DFT results

With r²SCAN, we obtain for lead thulium copper selenide (PbTmCuSe₃) [Pnma] an E_f of -1.18 eV/atom. Calculations on Mg8RhGe2 [C2/m] with r²SCAN yield a zz component of the Rh electric-field-gradient tensor in its principal axis system of 4.77 ×10²¹ V/m², an EFG asymmetry parameter η at the Rh site of 0.77, a zz component of the Ge electric-field-gradient tensor in its principal axis system of -1.59 ×10²¹ V/m², an EFG asymmetry parameter η at the Ge site of 0.72, a Ge NQCC (absolute value) of 7.54 MHz and a highest NQR transition frequency for Ge of 1.20 MHz. With r²SCAN, we obtain for SrCrO4 [I41/a] an electron DOS effective mass of 2.7 m0, an electron effective density of states (Nc) at 300 K of 1.1e+20 cm⁻³, an energy difference between the first and second conduction bands of 0.07 eV, an effective mass of a hole (m*_h) of 4.1 m0, a m*_DOS,h of 8.7 m0 and a hole effective density of states (Nv) at 300 K of 6.5e+20 cm⁻³. With r²SCAN, we obtain for the Pd-Cu-Bi compound Pd₄Cu₃Bi [P4/mmm] a ρλ along the worst axis of 18.0 ×10⁻¹⁶ Ω m². With r²SCAN, we obtain for BaCu5Al2 [Immm] a real part of the dielectric constant at a wavelength of 633 nm of -17 and an optical dielectric constant (imaginary part, 633 nm) of 9.4. Calculations on lanthanum nickel iridium phosphide (La₂NiIr₃P₄) [P-4m2] with r²SCAN yield an E_f of -1.10 eV/atom. Calculations on the Pt-Cu-Zn compound PtCuZn₂ [I4/mmm] with r²SCAN yield an absorption cross section per unit volume of a small sphere in water from 400 to 700 nm of 26 μm²/μm³ and an absorption cross section per unit volume of a small sphere in water from 700 to 1350 nm of 2.8 μm²/μm³. Calculations on lanthanum yttrium selenide (LaY₂Se₄) [Cmcm] with r2SCAN+rVV10 yield a reflectivity for light of wavelength 450 nm of 21 %, a reflectivity for light of wavelength 550 nm of 16 %, a reflectivity for light of wavelength 633 nm of 14 % and a reflectivity for light of wavelength 650 nm of 13 %. Calculations on Ba4AgBi3O12 [Im-3m] with r²SCAN yield an Ag-4d N(E_F) per eV per Ag atom of 0.46, a Ba-5d N(E_F) per eV per Ba atom of 0.001, a Bi-6s N(E_F) per eV per Bi atom of 0.036, a Bi-6p N(E_F) per eV per Bi atom of 0.006 and an O-2p N(E_F) per eV per O atom of 0.072. With r2SCAN+rVV10, we obtain for potassium niobium sulfide (K₄Nb₂S₁₁) [Pca2₁] an energy separation between the two highest valence bands of 0.00 eV. Calculations on silver nickel fluoride (Ag₃NiF₇) [C2/m] with r2SCAN+U yield a mass per unit volume of 5.80 g cm⁻³. Calculations on zinc oxide (ZnO) [P6₃mc] with r²SCAN yield a cell volume per atom of 11.8 Å³/atom.